{"compound": "amorphous InGaZnO4", "system": "metal with a share of the trapped electrons at an O vacancy holding one H (charge -1; with two electrons trapped on metals)", "method": "r2SCAN", "remark": "such values missed their lab check, which had only other elements; a learned potential made the glass; some sites may ionize in a larger cell; some sites aren't minima in HSE06; some sites include a lasting rearrangement of the glass; most sites are probably less stable than at charge +1", "site-averaged magnitude of C_Q for ¹¹⁵In coordinated to 5 O (5 sites) [MHz]": 243}